Crystal	Symmetry	System	Theory	Remark	Result
hexagonal Ce-Ni-Pb compound CeNiPb	P63/mmc, hexagonal	-	PET-OMat-S (machine-learned potential)	-	lowest zone-center optical phonon frequency (negative if imaginary) -78.38 1/cm
cubic Ti-Ni-Au compound TiNi4Au	F-43m, cubic	at a pressure of 10 GPa	EAM (force field)	-	average volume per atom 12.3 Å³/atom
monoclinic Mg2N2S	C2/m, monoclinic	-	GGA-PBEsol	-	density of states N(E) averaged over approximately E_F ± 0.4 eV 0.381 states/eV per atom
orthorhombic ScAgSnS4 (scandium silver tin sulfide)	Imma, orthorhombic	-	HSE	-	theoretical direct band gap 0.967 eV
trigonal Hg5MgSeTe5	P3m1, trigonal	uniaxial strain ε = -2.25% along [1-100]	GGA-PBEsol	-	average volume per atom 33.0 Å³/atom
monoclinic CdCl2H8N4	C2/m, monoclinic	-	GGA-PBEsol	-	electron effective mass 0.91 m₀
alpha-sodium monouranate	-	+3% shear deformation between [010] and [100]	r²SCAN	-	nearest-neighbor distance averaged over all atoms 2.118 Å; d_min(U–first shell) 1.912 Å; d_max from U to its first coordination shell 1.925 Å
tetragonal ordered HgGe0.5Si0.5P2	I-4, tetragonal	-	PET-OMAD-S+D3(BJ) (machine-learned potential)	-	average volume per atom 20.8 Å³/atom
triclinic NaLi3PtO4 (sodium lithium platinum oxide)	P1, triclinic	ordered Cm structure with 38% unlike-atom pairs	r²SCAN	-	configurational energy relative to the ordered Cm structure containing 58% unlike pairs 63.02 meV atom⁻¹
HfRh5	Cmmm	-	r2SCAN+SOC	doubtful: it includes the strain energy of another functional's geometry	formation energy per atom -0.49 eV per atom
rhombohedral C4OZr5	R-3m, rhombohedral	-	HSE12s	-	theoretical band gap 0.00 eV
LiZrRhSi	F-43m	-	HSEsol	-	average volume per atom 14.2 Å³/atom
tetragonal AsBaPRu2	I4mm, tetragonal	-	r²SCAN	-	theoretical band gap 0.00 eV
tetragonal TiNi4Zn2Ge (titanium nickel zinc germanide)	P4/mmm, tetragonal	ordered P4/mmm structure with 67% unlike-atom pairs	r²SCAN	-	average volume per atom 12.1 Å³/atom
monoclinic ordered IrSnSe0.5S0.5	Pc, monoclinic	(010)-plane biaxial strain: +2.4%, cell clamped out of plane	HSE	-	electron effective mass 2.53 m₀
rhombohedral ordered Hf0.75Ti0.25Se2	R-3m, rhombohedral	-	HSE06+D3(BJ)	-	theoretical band gap 0.70 eV